Calculations on orthorhombic PtCdSi [Pnma] (on the lattice of MgPtSi) with TM yield a density of states within about 0.4 eV of the Fermi level of 0.314 states/eV per atom.
Calculations on tetragonal PtFe7 [P4/mmm] with DFT-PBEsol yield a net moment of 2.29 μB/atom.
Calculations on orthorhombic Ge3Si3C4 [Imm2] (+1.5% shear strain between [010] and [100]) with r²SCAN+D3(BJ) yield a reflectance at 589 nm of 18.48 %, a refractive index at 589 nm of 2.443, an extinction coefficient at 589 nm of 0.365, a refractive index at 193 nm of 2.916 and an extinction coefficient at 193 nm of 2.639.
With PET-OMat-S (machine-learned potential), we obtain for monoclinic Ti2SiGe [C2/m] a bulk modulus of 121 GPa.
With DFT (r2SCAN), we obtain for V3Co7 [C2/m] (-0.5% biaxial strain in the (100) plane) a calculated band gap of 0.00 eV.
With hybrid DFT (HSE06), we obtain for tetragonal Al2Cd5 [I4/mmm] (at 2.5 GPa) a calculated band gap of 0.00 eV.
Calculations on monoclinic C8H5NiS5 [P21] (at 1.5 GPa) with r²SCAN+rVV10 yield a net moment of 0.05 μB/atom.
Calculations on tetragonal ZrCuP2 [P4/nmm] with WC yield a density of states within about 0.2 eV of the Fermi level of 0.332 states/eV per atom.